DFT results

HSE06 + SOC gives mobile electrons in CaLa₄Cu₆S₁₀ [P-1] a 900 K Seebeck coefficient when doped to 1e+18 carriers per cubic centimeter of -732 μV K⁻¹, a 900 K Seebeck coefficient when doped to 1e+19 carriers per cubic centimeter of -533 μV K⁻¹, a 900 K Seebeck coefficient when doped to 1e+20 carriers per cubic centimeter of -336 μV K⁻¹ and a 900 K Seebeck coefficient when doped to 1e+21 carriers per cubic centimeter of -150 μV K⁻¹.
r²SCAN + SOC predicts that p-type transport in Sr₂LaGaO₅ [Fmmm] has a 900 K Seebeck coefficient when doped to 1e+18 carriers per cubic centimeter of 768 μV K⁻¹, a 900 K Seebeck coefficient when doped to 1e+19 carriers per cubic centimeter of 570 μV K⁻¹, a 900 K Seebeck coefficient when doped to 1e+20 carriers per cubic centimeter of 373 μV K⁻¹ and a 900 K Seebeck coefficient when doped to 1e+21 carriers per cubic centimeter of 188 μV K⁻¹.
HSE06 + SOC predicts that p-type transport in beta-ditin pyrophosphate (remark: The holes are so heavy that they may hop rather than move in bands, which the calculation assumes) has a 900 K Seebeck coefficient when doped to 1e+18 carriers per cubic centimeter of 762 μV K⁻¹, a 900 K Seebeck coefficient when doped to 1e+19 carriers per cubic centimeter of 564 μV K⁻¹, a 900 K Seebeck coefficient when doped to 1e+20 carriers per cubic centimeter of 365 μV K⁻¹ and a 900 K Seebeck coefficient when doped to 1e+21 carriers per cubic centimeter of 172 μV K⁻¹.
r²SCAN + SOC gives p-type transport in 6H-Ba₄Ta₂O₉ [P6₃/m] (remark: The holes are so heavy that they may hop rather than move in bands, which the calculation assumes) a 900 K Seebeck coefficient when doped to 1e+18 carriers per cubic centimeter of 834 μV K⁻¹, a 900 K Seebeck coefficient when doped to 1e+19 carriers per cubic centimeter of 635 μV K⁻¹, a 900 K Seebeck coefficient when doped to 1e+20 carriers per cubic centimeter of 437 μV K⁻¹ and a 900 K Seebeck coefficient when doped to 1e+21 carriers per cubic centimeter of 238 μV K⁻¹.
r²SCAN + SOC gives p-type transport in Y₃Rh₉Sn₃Si₂ [P-62m] (remark: The undoped crystal's own electrons and holes change the coefficient by 10 μV/K or more up to 10²¹ per cm³ at 300 K, up to 10²¹ at 600 K and up to 10²¹ at 900 K, and the second set's often at heavier doping and lower temperature too. Those values, of which some even have their sign reversed, hang on the overlap, and on giving electrons and holes the same relaxation time. HSE06 gives these bands no gap) a 900 K Seebeck coefficient when doped to 1e+18 carriers per cubic centimeter of -12 μV K⁻¹, a 900 K Seebeck coefficient when doped to 1e+19 carriers per cubic centimeter of -12 μV K⁻¹, a 900 K Seebeck coefficient when doped to 1e+20 carriers per cubic centimeter of -10 μV K⁻¹ and a 900 K Seebeck coefficient when doped to 1e+21 carriers per cubic centimeter of 8 μV K⁻¹.
HSE06 + SOC predicts that p-type transport in C₂H₈NNaO₆P₂ [P-1] has a 900 K Seebeck coefficient when doped to 1e+18 carriers per cubic centimeter of 762 μV K⁻¹, a 900 K Seebeck coefficient when doped to 1e+19 carriers per cubic centimeter of 563 μV K⁻¹, a 900 K Seebeck coefficient when doped to 1e+20 carriers per cubic centimeter of 365 μV K⁻¹ and a 900 K Seebeck coefficient when doped to 1e+21 carriers per cubic centimeter of 168 μV K⁻¹.
r²SCAN + SOC gives mobile electrons in Y₂ScN₃ [P-3m1] (remark: The undoped crystal's own electrons and holes change the coefficient by 10 μV/K or more up to 10¹⁸ per cm³ at 600 K and up to 10¹⁹ at 900 K, and the second set's often at heavier doping and lower temperature too. Those values hang on the gap, and on giving electrons and holes the same relaxation time. r2SCAN usually makes a gap too narrow. HSE06 gives these bands a gap of 0.98 eV) a 900 K Seebeck coefficient when doped to 1e+18 carriers per cubic centimeter of -167 μV K⁻¹, a 900 K Seebeck coefficient when doped to 1e+19 carriers per cubic centimeter of -294 μV K⁻¹, a 900 K Seebeck coefficient when doped to 1e+20 carriers per cubic centimeter of -202 μV K⁻¹ and a 900 K Seebeck coefficient when doped to 1e+21 carriers per cubic centimeter of -69 μV K⁻¹.
r²SCAN + SOC gives mobile electrons in VO₂F (vanadium dioxide fluoride) [Pnma] a 900 K Seebeck coefficient when doped to 1e+18 carriers per cubic centimeter of -850 μV K⁻¹, a 900 K Seebeck coefficient when doped to 1e+19 carriers per cubic centimeter of -651 μV K⁻¹, a 900 K Seebeck coefficient when doped to 1e+20 carriers per cubic centimeter of -453 μV K⁻¹ and a 900 K Seebeck coefficient when doped to 1e+21 carriers per cubic centimeter of -257 μV K⁻¹.
HSE06 + SOC predicts that p-type transport in BiCdSe₂I [C2/m] has a 900 K Seebeck coefficient when doped to 1e+18 carriers per cubic centimeter of 786 μV K⁻¹, a 900 K Seebeck coefficient when doped to 1e+19 carriers per cubic centimeter of 588 μV K⁻¹, a 900 K Seebeck coefficient when doped to 1e+20 carriers per cubic centimeter of 392 μV K⁻¹ and a 900 K Seebeck coefficient when doped to 1e+21 carriers per cubic centimeter of 204 μV K⁻¹.
HSE06 + SOC gives mobile electrons in K₂UO₄ (potassium monouranate) [I4/mmm] a 900 K Seebeck coefficient when doped to 1e+18 carriers per cubic centimeter of -757 μV K⁻¹, a 900 K Seebeck coefficient when doped to 1e+19 carriers per cubic centimeter of -559 μV K⁻¹, a 900 K Seebeck coefficient when doped to 1e+20 carriers per cubic centimeter of -362 μV K⁻¹ and a 900 K Seebeck coefficient when doped to 1e+21 carriers per cubic centimeter of -179 μV K⁻¹.
r²SCAN + SOC predicts that holes in AlSnSe [R-3m] (remark: The undoped crystal's own electrons and holes change the coefficient by 10 μV/K or more up to 10²⁰ per cm³ at 300 K, up to 10²⁰ at 600 K and up to 10²¹ at 900 K, and the second set's often at heavier doping and lower temperature too. Those values, of which some even have their sign reversed, hang on the overlap, and on giving electrons and holes the same relaxation time. r2SCAN can close a real gap. HSE06 gives these bands no gap) has a 900 K Seebeck coefficient when doped to 1e+18 carriers per cubic centimeter of -36 μV K⁻¹, a 900 K Seebeck coefficient when doped to 1e+19 carriers per cubic centimeter of -36 μV K⁻¹, a 900 K Seebeck coefficient when doped to 1e+20 carriers per cubic centimeter of -32 μV K⁻¹ and a 900 K Seebeck coefficient when doped to 1e+21 carriers per cubic centimeter of 17 μV K⁻¹.
r²SCAN + SOC gives mobile electrons in titanite-type CaAlSiO₄F a 900 K Seebeck coefficient when doped to 1e+18 carriers per cubic centimeter of -548 μV K⁻¹, a 900 K Seebeck coefficient when doped to 1e+19 carriers per cubic centimeter of -351 μV K⁻¹ and a 900 K Seebeck coefficient when doped to 1e+20 carriers per cubic centimeter of -167 μV K⁻¹.
HSE06 + SOC gives p-type transport in pyrite-type zinc dioxide a 900 K Seebeck coefficient when doped to 1e+18 carriers per cubic centimeter of 783 μV K⁻¹, a 900 K Seebeck coefficient when doped to 1e+19 carriers per cubic centimeter of 585 μV K⁻¹, a 900 K Seebeck coefficient when doped to 1e+20 carriers per cubic centimeter of 388 μV K⁻¹ and a 900 K Seebeck coefficient when doped to 1e+21 carriers per cubic centimeter of 203 μV K⁻¹.
HSE06 + SOC predicts that holes in Sn4Te3Se [Cmmm] has a 900 K Seebeck coefficient when doped to 1e+18 carriers per cubic centimeter of 44 μV K⁻¹, a 900 K Seebeck coefficient when doped to 1e+19 carriers per cubic centimeter of 74 μV K⁻¹ and a 900 K Seebeck coefficient when doped to 1e+20 carriers per cubic centimeter of 171 μV K⁻¹.
HSE06 + SOC predicts that mobile electrons in barite-type barium beryllium fluoride has a 900 K Seebeck coefficient when doped to 1e+18 carriers per cubic centimeter of -554 μV K⁻¹, a 900 K Seebeck coefficient when doped to 1e+19 carriers per cubic centimeter of -357 μV K⁻¹ and a 900 K Seebeck coefficient when doped to 1e+20 carriers per cubic centimeter of -172 μV K⁻¹.
r²SCAN + SOC predicts that electrons in SnF4 [I4/mmm] has a 900 K Seebeck coefficient when doped to 1e+18 carriers per cubic centimeter of -565 μV K⁻¹, a 900 K Seebeck coefficient when doped to 1e+19 carriers per cubic centimeter of -368 μV K⁻¹ and a 900 K Seebeck coefficient when doped to 1e+20 carriers per cubic centimeter of -182 μV K⁻¹.
HSE06 + SOC gives mobile electrons in MgSc₂SnO₆ [R3] a 900 K Seebeck coefficient when doped to 1e+18 carriers per cubic centimeter of -557 μV K⁻¹, a 900 K Seebeck coefficient when doped to 1e+19 carriers per cubic centimeter of -360 μV K⁻¹ and a 900 K Seebeck coefficient when doped to 1e+20 carriers per cubic centimeter of -176 μV K⁻¹.
HSE06 + SOC gives electrons in Ni2In-type CaF2 [P63/mmc] a 900 K Seebeck coefficient when doped to 1e+18 carriers per cubic centimeter of -576 μV K⁻¹, a 900 K Seebeck coefficient when doped to 1e+19 carriers per cubic centimeter of -379 μV K⁻¹ and a 900 K Seebeck coefficient when doped to 1e+20 carriers per cubic centimeter of -191 μV K⁻¹.
r²SCAN + SOC gives mobile electrons in BiAlTeO₆ [P312] a 900 K Seebeck coefficient when doped to 1e+18 carriers per cubic centimeter of -644 μV K⁻¹, a 900 K Seebeck coefficient when doped to 1e+19 carriers per cubic centimeter of -447 μV K⁻¹, a 900 K Seebeck coefficient when doped to 1e+20 carriers per cubic centimeter of -258 μV K⁻¹ and a 900 K Seebeck coefficient when doped to 1e+21 carriers per cubic centimeter of -105 μV K⁻¹.
HSE06 + SOC gives holes in AuSbTe [C2/c] a 900 K Seebeck coefficient when doped to 1e+18 carriers per cubic centimeter of -71 μV K⁻¹, a 900 K Seebeck coefficient when doped to 1e+19 carriers per cubic centimeter of 5 μV K⁻¹, a 900 K Seebeck coefficient when doped to 1e+20 carriers per cubic centimeter of 264 μV K⁻¹ and a 900 K Seebeck coefficient when doped to 1e+21 carriers per cubic centimeter of 132 μV K⁻¹.
HSE06 + SOC predicts that p-type transport in GaNb₃O₉ [Pmc2₁] has a 900 K Seebeck coefficient when doped to 1e+18 carriers per cubic centimeter of 795 μV K⁻¹, a 900 K Seebeck coefficient when doped to 1e+19 carriers per cubic centimeter of 597 μV K⁻¹, a 900 K Seebeck coefficient when doped to 1e+20 carriers per cubic centimeter of 399 μV K⁻¹ and a 900 K Seebeck coefficient when doped to 1e+21 carriers per cubic centimeter of 203 μV K⁻¹.
HSE06 + SOC gives mobile electrons in InAlSb₂ [P-4m2] a 900 K Seebeck coefficient when doped to 1e+18 carriers per cubic centimeter of -558 μV K⁻¹, a 900 K Seebeck coefficient when doped to 1e+19 carriers per cubic centimeter of -367 μV K⁻¹, a 900 K Seebeck coefficient when doped to 1e+20 carriers per cubic centimeter of -206 μV K⁻¹ and a 900 K Seebeck coefficient when doped to 1e+21 carriers per cubic centimeter of -104 μV K⁻¹.
r²SCAN + SOC predicts that p-type transport in PtOF₂ [Pca2₁] (remark: The undoped crystal's own electrons and holes change the coefficient by 10 μV/K or more up to 10¹⁸ per cm³ at 600 K and up to 10²⁰ at 900 K, and the second set's often at heavier doping and lower temperature too. Those values, of which some even have their sign reversed, hang on the gap, and on giving electrons and holes the same relaxation time. r2SCAN usually makes a gap too narrow. HSE06 gives these bands a gap of 2.24 eV; The holes are so heavy that they may hop rather than move in bands, which the calculation assumes) has a 900 K Seebeck coefficient when doped to 1e+18 carriers per cubic centimeter of -330 μV K⁻¹, a 900 K Seebeck coefficient when doped to 1e+19 carriers per cubic centimeter of 102 μV K⁻¹, a 900 K Seebeck coefficient when doped to 1e+20 carriers per cubic centimeter of 404 μV K⁻¹ and a 900 K Seebeck coefficient when doped to 1e+21 carriers per cubic centimeter of 218 μV K⁻¹.
HSE06 + SOC gives p-type transport in Zn₂BeO₃ [Imm2] a 900 K Seebeck coefficient when doped to 1e+18 carriers per cubic centimeter of 755 μV K⁻¹, a 900 K Seebeck coefficient when doped to 1e+19 carriers per cubic centimeter of 557 μV K⁻¹, a 900 K Seebeck coefficient when doped to 1e+20 carriers per cubic centimeter of 361 μV K⁻¹ and a 900 K Seebeck coefficient when doped to 1e+21 carriers per cubic centimeter of 183 μV K⁻¹.